Calculated properties

At the DD-r²SCANH with spin-orbit coupling level, CuNbO3 (space group C2/m) shows a theoretical band gap of 2.48 eV. When CuNbO3 (C2/m) is measured, the band gap is 2.0 eV (approximate value).
At the r²SCAN level, orthorhombic As3 Hf2 Ni3 (space group Pnma, #62) shows an energy of formation of -0.76 eV per atom.
At the r²SCAN+rVV10 level, hexagonal Be1 Na1 Sb1 (space group P63/mmc, #194) shows a net moment of 0.00 μB per atom.
According to HSE06, orthorhombic Hf2 Mg1 O5 (space group Cmcm, #63) has a theoretical band gap of 6.45 eV.